Calculated properties

## Zr3Al4C6 (R-3m)
DFT (r2SCAN) results
C11: 400 GPa
C12: 123 GPa
C13: 85.8 GPa
C33: 402 GPa
C44: 139 GPa
C14: -5.5 GPa

## titanium niobium oxide (TiNbO₄) (P2₁/c, monoclinic)
r²SCAN+U results
C11: 318 GPa
C12: 181 GPa
C13: 140 GPa
C22: 286 GPa
C23: 170 GPa
C33: 333 GPa

## BiGeF₅ (P1, triclinic)
DFT (r2SCAN) results
C24: -4.4 GPa
C25: 7.3 GPa
C26: 4.0 GPa
C34: -3.4 GPa
C35: 5.1 GPa
C36: 0.6 GPa

## strontium aluminum silicide (Sr₃Al₃Si₂) (Cmcm, orthorhombic)
DFT (r2SCAN) results
C11: 106 GPa
C12: 26.1 GPa
C13: 28.0 GPa
C22: 78.6 GPa
C23: 26.1 GPa
C33: 83.0 GPa

## Sr₂MgIr₃Ga₄ intermetallic (P4̄m2, tetragonal)
DFT (r2SCAN) results
C11: 126 GPa
C12: 75.2 GPa
C13: 92.4 GPa
C33: 133 GPa
C44: 40.5 GPa
C66: 28.9 GPa

## FeSb₂F₈ (P1̄, triclinic)
r²SCAN+U+rVV10 results
C45: -0.4 GPa
C46: 6.9 GPa
C56: 8.4 GPa

## Mn3Pd5 (Cmmm)
DFT (r2SCAN) results
C11: 203 GPa
C12: 135 GPa
C13: 131 GPa
C22: 205 GPa
C23: 106 GPa
C33: 202 GPa

## double perovskite Sr₂InSbO₆
DFT (r2SCAN) results
C46: 1.6 GPa

## magnesium mercury cadmium selenide (MgHgCd₂Se₄) (I4̄2m, tetragonal)
r²SCAN+rVV10 results
C11: 62.9 GPa
C12: 47.2 GPa
C13: 47.4 GPa
C33: 64.1 GPa
C44: 21.8 GPa
C66: 21.8 GPa

## ZrCu₃Al₂ intermetallic (P6/mmm, hexagonal)
DFT (r2SCAN) results
C11: 237 GPa
C12: 88.5 GPa
C13: 71.0 GPa
C33: 275 GPa
C44: 85.0 GPa

## PrAuSb2 (P4/nmm)
r²SCAN+rVV10 results
C11: 129 GPa
C12: 55.9 GPa
C13: 58.9 GPa
C33: 97.7 GPa
C44: 32.0 GPa
C66: 47.6 GPa

## nickel iridium indium boride (NiIr₂InB) (P4/mmm, tetragonal)
DFT (r2SCAN) results
C11: 449 GPa
C12: 162 GPa
C13: 128 GPa
C33: 352 GPa
C44: 43.4 GPa
C66: 96.7 GPa

## C₃₂H₂₀Cl₄Cu₂N₂O₈ (C2/m, monoclinic)
r²SCAN+rVV10 results
C11: 19.8 GPa
C12: 3.3 GPa
C13: 7.9 GPa
C22: 45.9 GPa
C23: 5.2 GPa
C33: 26.9 GPa

## ScAgSn (P-62m)
DFT (r2SCAN) results
C11: 137 GPa
C12: 53.3 GPa
C13: 67.9 GPa
C33: 131 GPa
C44: 49.7 GPa

## Nb₃GeC (Cmcm, orthorhombic)
DFT (r2SCAN) results
C11: 348 GPa
C12: 169 GPa
C13: 149 GPa
C22: 279 GPa
C23: 160 GPa
C33: 416 GPa

## RbScHBP₂O₉ (P1̄, triclinic)
DFT (r2SCAN) results
C11: 120 GPa
C12: 35.7 GPa
C13: 39.4 GPa
C22: 83.7 GPa
C23: 53.8 GPa
C33: 106 GPa

## TiTa₂Nb₆ intermetallic (C2/m, monoclinic)
DFT (r2SCAN) results
C11: 222 GPa
C12: 146 GPa
C13: 154 GPa
C22: 221 GPa
C23: 151 GPa
C33: 214 GPa

## WIr₅ intermetallic (Cmmm, orthorhombic)
DFT (r2SCAN) results
C11: 601 GPa
C12: 264 GPa
C13: 249 GPa
C22: 596 GPa
C23: 241 GPa
C33: 603 GPa

## BaNiN3 (C2/m)
DFT (r2SCAN) results
C44: 7.0 GPa
C55: 9.6 GPa
C66: 8.0 GPa
C15: -0.9 GPa
C25: -1.5 GPa
C35: 0.8 GPa

## SrMgAg₄ intermetallic (F4̄3m, cubic)
DFT (r2SCAN) results
C11: 81.7 GPa
C12: 52.7 GPa
C44: 20.2 GPa

## Y3RhZn2 (Cmmm)
DFT (r2SCAN) results
C44: 34.8 GPa
C55: 36.6 GPa
C66: 34.4 GPa

## ZrSn₃ intermetallic (Cmcm, orthorhombic)
DFT (r2SCAN) results
C44: 42.9 GPa
C55: 62.9 GPa
C66: 35.2 GPa

## chromium titanium oxide (Cr₂TiO₅) (C2/c, monoclinic)
r²SCAN+U results
C46: 0.9 GPa

## CoSc2O4 (Fd-3m)
r²SCAN+U results
C11: 239 GPa
C12: 128 GPa
C44: 91.9 GPa

## In₃Ga₂Bi₂ intermetallic (C2/m, monoclinic)
r²SCAN+rVV10 results
C44: 5.2 GPa
C55: 6.9 GPa
C66: 6.1 GPa
C15: 4.8 GPa
C25: 5.5 GPa
C35: 5.6 GPa

## Ag₂Hg₇P₈Br₆ (C2/m, monoclinic)
DFT (r2SCAN) results
C44: 25.8 GPa
C55: 23.4 GPa
C66: 8.1 GPa
C15: 7.4 GPa
C25: 1.0 GPa
C35: 6.4 GPa

## RhPt₄In intermetallic (C2/m, monoclinic)
DFT (r2SCAN) results
C44: 65.0 GPa
C55: 61.5 GPa
C66: 94.9 GPa
C15: 17.8 GPa
C25: 0.8 GPa
C35: -22.6 GPa

## Ba₄AsO (Cm, monoclinic)
r²SCAN+rVV10 results
C44: 9.3 GPa
C55: 6.8 GPa
C66: 6.9 GPa
C15: 1.9 GPa
C25: -0.8 GPa
C35: 1.4 GPa

## yttrium aluminum oxide (Y₃AlO) (Pm3̄m, cubic)
DFT (r2SCAN) results
C11: 161 GPa
C12: 53.7 GPa
C44: 55.3 GPa

## K₇SrY₂B₁₅O₃₀ (R32, rhombohedral)
DFT (r2SCAN) results
C11: 66.4 GPa
C12: 29.9 GPa
C13: 38.2 GPa
C33: 76.8 GPa
C44: 33.8 GPa
C14: 20.0 GPa

## LaFe3 (R-3m)
DFT (r2SCAN) results
C11: 122 GPa
C12: 50.8 GPa
C13: 64.9 GPa
C33: 142 GPa
C44: 37.4 GPa
C14: 10.9 GPa

## rubidium cerium silver selenide (Rb₂CeAg₂Se₄) (C2/m, monoclinic)
r²SCAN+rVV10 results
C44: 13.2 GPa
C55: 18.9 GPa
C66: 20.6 GPa
C15: 0.1 GPa
C25: -0.5 GPa
C35: 0.6 GPa